Simulation summary

r2SCAN run on PtIrBa₆ in R3̄, No. 148 finished: enthalpy of formation = -0.37 eV per atom
HSE06 run on ZnRa₂Sb₂ in Ibam, No. 72 finished: theoretical band gap = 1.02 eV
r2SCAN run on Ti₆CN in P3̄1c, No. 163 finished: enthalpy of formation = -0.78 eV per atom
r2SCAN run on V₂Hf₄C₃S₃ in C2/c, No. 15 finished: net magnetic moment μ = 0.00 μ_B/atom
r2SCAN run on Hf2TiNi3PdAs4 in Pm finished: zz component of the Ti electric-field-gradient tensor in its principal axis system = -1.82 ×10²¹ V/m², asymmetry parameter of the electric field gradient at Ti = 0.58, abs(CQ) for Ti = 10.8 MHz, frequency of the uppermost Ti NQR line = 2.24 MHz
r2SCAN run on VLaSi in P4/nmm, No. 129 finished: C11 = 99.9 GPa, C12 = 73.3 GPa, C13 = 34.6 GPa, C33 = 52.9 GPa, C44 = 37.2 GPa, C66 = 59.3 GPa
r2SCAN run on Ba2PtCuZn6 in R-3m finished: C11 = 98.8 GPa, C12 = 54.4 GPa, C13 = 44.4 GPa, C33 = 82.4 GPa, C44 = 28.5 GPa, C14 = -20.6 GPa
r2SCAN run on LaNi3 in R-3m finished: reflectivity for light of wavelength 450 nm = 55 %, reflectivity for light of wavelength 550 nm = 52 %, reflectivity for light of wavelength 633 nm = 56 %, reflectivity for light of wavelength 650 nm = 57 %
r2SCAN run on Hf₆N in P3̄1m, No. 162 finished: Hf 5d orbital occupancy per atom = 2.9, Hf 5d-band center vs. EF (occupied states) = -1.69 eV, N 2p orbital occupancy per atom = 4.1, N 2p-band center vs. EF (occupied states) = -5.17 eV
r2SCAN run on ZnPtHf in P6̄2m, No. 189 finished: worst-axis ρ0λ = 21.6 ×10⁻¹⁶ Ω m²
r2SCAN run on AgPd₄Sb in C2/m, No. 12 finished: imaginary part of the interband dielectric function at 0.5 eV = 86, imaginary part of the interband dielectric function at 0.75 eV = 47, imaginary part of the interband dielectric function at 1 eV = 34, imaginary part of the interband dielectric function at 1.25 eV = 27, imaginary part of the interband dielectric function at 1.5 eV = 21, imaginary part of the interband dielectric function at 2 eV = 15
r2SCAN+rVV10 run on TlSbBr₄ in C2/c, No. 15 finished: electron effective mass = 0.75 m0
r2SCAN run on Al₂TeO₆ in P321, No. 150 finished: ∂Eg/∂p = 41.3 meV/GPa, theoretical slope of Eg versus the natural logarithm of volume = -8.67 eV, theoretical direct-gap volume deformation potential aV = -7.93 eV, bulk modulus (K) = 210 GPa
r2SCAN run on Ag₃PtBa₂ in Fmmm, No. 69 finished: enthalpy of formation = -0.42 eV per atom
r2SCAN run on In₃Ni₂Zr₃ in P6̄2m, No. 189 finished: distance between the nearest zirconium and nickel atoms = 2.74 Å, distance between the nearest nickel and indium atoms = 2.82 Å
r2SCAN+rVV10 run on FrGeH₃ in Pmn2₁, No. 31 finished: distance between the nearest germanium and hydrogen atoms = 1.60 Å, distance between the nearest francium and hydrogen atoms = 3.25 Å